Simulation summary

AM05 gives Ni₃Ga in I4/mmm (-1.5% uniaxial strain along [110]) an average vF of 1.870 10⁵ m/s.

DFT (r2SCAN) predicts that NbPt in R-3m (remark: doubtful) has an average vF of 5.975 10⁵ m/s.

DFT (PBEsol) predicts that hcp Ru in P63/mmc (remark: doubtful) has an average vF of 6.596 10⁵ m/s.

DFT (PBEsol) predicts that ordered Al₀.₇₅Ga₀.₂₅ in Pm3̄m has an average vF of 12.87 10⁵ m/s.

DFT (r2SCAN) predicts that ZnBi₂ in P3̄m1 (+1.8% shear strain between [1-100] and [0001]) has an average vF of 7.392 10⁵ m/s and a τ_shear of -0.234 GPa.

AM05 predicts that AgCu in P4/mmm (remark: doubtful) has an average vF of 11.66 10⁵ m/s.

DFT (PBEsol) gives Ti3Sn in Pm-3m (remark: doubtful) an average vF of 1.914 10⁵ m/s.

DFT (r2SCAN) predicts that AgInBi in R3m (remark: doubtful) has an average vF of 10.54 10⁵ m/s.